Calculated properties

Compound; Symmetry; System; Theory; Remark; Result
tetragonal MgCdZn2O4 (100); I-4m2, No. 119; 11.1 Å thick film; DFT-LDA; doubtful: it includes the strain energy of another functional's geometry; γ_surf 0.84 J/m²
trigonal NbMo3Se4Te4; P3m1, No. 156; substitutional Cr on the Mo site (CrMo) (next to 6 Se), 1/9 substitution; vdW-DF-cx; doubtful: it includes the strain energy of another functional's geometry; energy of substitution 0.93 eV
tetragonal YPdAs; P4/nmm, No. 129; neutral N interstitial defect (N_i), 24-atom host supercell; HSE; -; density of states within about 0.4 eV of the Fermi energy 0.213 states/eV per atom
Zr2Ti3Si4; P21/c; Ge substituting for Si (next to 1 Si, 5 Ti and 3 Zr), 1 in 16; r²SCAN; -; "lattice parameter a 6.830 Å; b-axis lattice constant 6.825 Å; lattice constant c 6.644 Å; ⟨d⟩ from the doped site to its 9 NNs 2.675 Å; volumetric strain based on volume per atom 0.315 %"
tetragonal VPd5Au2 (100); I4/mmm, No. 139; 3.9 Å thick film; r²SCAN; -; vacuum work function 4.94 eV
trigonal YSc4AlN6; P3m1, No. 156; -; GGA-PBEsol; -; "C33 435.8 GPa; C44 143.8 GPa; Hill-averaged Poisson ratio 0.218"
cubic PdGeTe; P2_13, No. 198; neutral Pd monovacancy (VPd), 24-atom supercell, referenced to the pure elements; GGA-PBEsol; -; E_form 2.20 eV
Sc3RhAl3Sn2; P-62m; (10-10) surface, 6.0 Å film; HSE; -; vacuum work function 3.95 eV
defect wurtzite HC2N3 (110); -; 7.7 Å thick film; r²SCAN; -; ionisation energy 6.82 eV
triclinic K4LiAg3Ti2S8; P1, No. 1; -; GGA-PBEsol; -; E_f -0.99 eV/atom
tetragonal Ba2La4As3N2 (101); I4/mmm, No. 139; 9.5 Å thick film; HSE; doubtful: it includes the strain energy of another functional's geometry; γ_surf 0.66 J/m²
ZnTa2O6; P42/mnm; Sc substituting for Ta, 1 in 8; r²SCAN; -; "lattice parameter a 4.752 Å; lattice constant c 9.258 Å; ⟨d⟩ from the doped site to its 6 NNs 2.094 Å; volumetric strain based on volume per atom 0.776 %"